Simulation summary

crystal, space group, system, functional, remark, surface energy γ [J m-2]
PbAl, C2/m, "(100) face, 10.6 Å thin film", MACE-MPA-0 (machine-learned potential), -, 0.38
δ-H4NBr, -, "(110) face, 8.4 Å thin film", DFT (PBEsol), -, 0.19
GeSiO4, P-421m, "(001) surface, 16.7 Å film", DFT (LDA), doubtful: it includes the strain energy of another functional's geometry, 2.96
Mn2LaSi2, I4/mmm, "(101) face, 3.8 Å thin film", SevenNet-0 (machine-learned potential), -, 1.51
ordered In0.4Ga0.2Al0.4As, R3m, "(11-20) face, 8.3 Å thin film", DFT (PBEsol), -, 0.62
InCs6As3, P2_1/m, "(010) face, 6.5 Å thin film", DFT (PBE), -, 0.12
SnPbS2, P4/mmm, "(110) surface, 8.7 Å film", PET-OMat-S (machine-learned potential), -, 0.22
cubic titanium dihydride, -, "(111) face, 23.0 Å thin film", optB88-vdW, doubtful: it includes the strain energy of another functional's geometry, 1.49
Zr2HfCN2, Immm, "(001) face, 9.8 Å thin film", r²SCAN+rVV10, doubtful: it includes the strain energy of another functional's geometry, 2.76
BaCd2P2, P-3m1, "(11-20) surface, 8.9 Å film", DFT (PBE), -, 0.56
Mg4SiGe, R-3m, "(11-20) surface, 9.0 Å film", PET-OMat-S (machine-learned potential), -, 0.74
tetragonal strontium molybdate(VI), -, "(001) face, 9.1 Å thin film", DFT (LDA), doubtful: it includes the strain energy of another functional's geometry, 0.70
BiNb, I4_1md, "(110) face, 6.8 Å thin film", WC, doubtful: it includes the strain energy of another functional's geometry, 0.53
lautite (CuAsS), Pnma, "(001) surface, 5.4 Å film", PET-MAD-S 1.6 (machine-learned potential), -, 1.03
InCuNa2P2, P-4m2, "(001) face, 21.3 Å thin film", PET-OMat-S (machine-learned potential), -, 0.22
ordered In0.5Ga0.5As0.5Sb0.5, R3m, "(11-20) face, 4.4 Å thin film", PET-OMat-S (machine-learned potential), -, 0.27
AlInNSb, P3m1, "(11-20) face, 7.9 Å thin film", MACE-MPA-0 (machine-learned potential), -, 0.24
Ti2CN, P-3m1, "(11-20) face, 9.0 Å thin film", PET-OMat-S (machine-learned potential), -, 2.87
GaInS3, Cm, "(010) face, 7.6 Å thin film", DFT (PBE), -, 0.14
ZrSi3O8, Cmmm, "(010) face, 9.5 Å thin film", rigid-ion Morse (force field), -, 1.96
Sb2Te3, Immm, "(100) surface, 4.3 Å film", MACE-MPA-0 (machine-learned potential), -, 0.15
hcp ruthenium metal, P6_3/mmc, "(0001) face, 6.4 Å thin film", AM05, -, 2.92
Rb2Pd3Se4, Fddd, "(010) surface, 11.1 Å film", DFT (r2SCAN), -, 0.78
YLa3, P6_3/mmc, "(0001) face, 12.0 Å thin film", DFT (PBEsol), doubtful: it includes the strain energy of another functional's geometry, 0.87